| Crystal | System | Method | Remark | Domain wall energy (negative if stripe domains are favored) [meV/Å] | Peak polar displacement between the walls normalised to that of the uniformly polarised layer |
|---|---|---|---|---|---|
| uncharged 180° domain wall in an NbOI2-type monolayer of NbOCl2 | started within a pair of chains, two walls per 2 cells | PBEsol | not checked against measurements; the wall may be at a saddle, and functionals differ widely | 0.92 | 0.97 |